Computed values

When the (001) face of orthorhombic BaEr2Te4 (space group Pnma, no. 62) is calculated with r²SCAN+rVV10, the surface energy is 0.65 J/m^2.

We ran r²SCAN+rVV10 on the (001) face of monoclinic K2TaNiSe4 (space group C2/c, no. 15) and found that its surface energy is 0.19 J/m^2.

We ran r2SCAN meta-GGA on the (211) surface of Lu2Au2Sn (space group P4/mbm) and found that its surface energy is 1.12 J/m^2.

When the (101) face of orthorhombic NbOsSi (space group Pnma, no. 62) is calculated with r2SCAN meta-GGA, the surface energy is 2.55 J/m^2.

We ran r2SCAN meta-GGA on the (11-21) face of hexagonal ScCuGe (space group P-62m, no. 189) and found that its surface energy is 1.48 J/m^2.

When the (20-1) surface of La4AgO7 (space group C2/m) is calculated with r2SCAN meta-GGA, the surface energy is 0.82 J/m^2.

When the (401) face of cubic BaPdSi (space group P2_13, no. 198) is calculated with r2SCAN meta-GGA, the surface energy is 0.98 J/m^2.

We ran r²SCAN+rVV10 on the (112) surface of Ga2SiTe (space group P-4m2) and found that its surface energy is 0.80 J/m^2.

We ran r2SCAN meta-GGA on the (131) surface of ThAuAl2 (space group Cmcm) and found that its surface energy is 1.37 J/m^2.

We ran r2SCAN meta-GGA on the (041) face of orthorhombic Pu2Al3Si4 (space group Cmce, no. 64) and found that its surface energy is 1.15 J/m^2.

We ran r2SCAN meta-GGA on the (112) face of tetragonal Ag2MgSiO4 (space group I-4, no. 82) and found that its surface energy is 1.12 J/m^2.

We ran r²SCAN+rVV10 on the (102) surface of Ga4SnAs2S (space group I-42m) and found that its surface energy is 0.76 J/m^2.

When the (201) face of monoclinic Bi11NiF36 (space group C2, no. 5) is calculated with GGA-PBEsol, the surface energy is 0.41 J/m^2.

We ran r2SCAN meta-GGA on the (100) face of tetragonal CeRhGe3 (space group I4mm, no. 107) and found that its surface energy is 1.04 J/m^2.

When the (110) face of monoclinic Sr2IrTaO6 (space group C2/m, no. 12) is calculated with r2SCAN meta-GGA (remark: may be polar), the surface energy is 1.91 J/m^2.

We ran r2SCAN meta-GGA on the (100) surface of Sr8Pd23NbO32 (space group Imm2) and found that its surface energy is 1.54 J/m^2.

When the (111) face of cubic NpNi4Pt (space group F-43m, no. 216) is calculated with r2SCAN meta-GGA, the surface energy is 1.74 J/m^2.

We ran r2SCAN meta-GGA on the (30-31) surface of Ni7Sn (space group P-6m2) and found that its surface energy is 1.79 J/m^2.

We ran r2SCAN meta-GGA on the (211) face of cubic Hg2Ru2O7 (space group Fd-3m, no. 227) and found that its surface energy is 1.10 J/m^2.

We ran r²SCAN+rVV10 on the (312) face of tetragonal Hf2Ge (space group I4/mcm, no. 140) and found that its surface energy is 2.40 J/m^2.

We ran r2SCAN meta-GGA on the (111) face of orthorhombic HfMoAl (space group Cmcm, no. 63) and found that its surface energy is 2.37 J/m^2.

We ran r²SCAN+rVV10 on the (30-2) face of monoclinic HgGa4Sb4Te (space group Cm, no. 8) and found that its surface energy is 0.57 J/m^2.

We ran r2SCAN meta-GGA on the (001) surface of CaY2Te4 (space group P2/m) and found that its surface energy is 0.42 J/m^2.

We ran r2SCAN meta-GGA on the (110) face of orthorhombic PbTi2O6 (space group Pbcn, no. 60) and found that its surface energy is 1.04 J/m^2.

When the (11-20) face of hexagonal ScMoSi (space group P-62m, no. 189) is calculated with r2SCAN meta-GGA, the surface energy is 2.00 J/m^2.

We ran r2SCAN meta-GGA on the (201) face of tetragonal CaPt2Ge2 (space group P4/nmm, no. 129) and found that its surface energy is 0.90 J/m^2.

We ran r²SCAN+rVV10 on the (01-11) face of trigonal NiAuBi2 (space group P-3m1, no. 164) (treated as non-magnetic) and found that its surface energy is 0.89 J/m^2.

When the (11-20) face of hexagonal ordered Hf0.25Ti0.75 (space group P6/mmm, no. 191) is calculated with r²SCAN+rVV10, the surface energy is 2.43 J/m^2.

We ran r²SCAN+rVV10 on the (01-15) surface of Ca3SnSe4 (space group R-3m) and found that its surface energy is 0.54 J/m^2.

We ran r2SCAN meta-GGA on the (01-12) face of rhombohedral KBa3Pt8 (space group R3m, no. 160) and found that its surface energy is 0.94 J/m^2.

When the (10-12) surface of nickeline (NiAs) (space group P63/mmc) (no spin) is calculated with r2SCAN meta-GGA, the surface energy is 0.98 J/m^2.

When the (10-1) face of monoclinic MgHf5N6 (space group C2/m, no. 12) is calculated with r2SCAN meta-GGA, the surface energy is 1.64 J/m^2.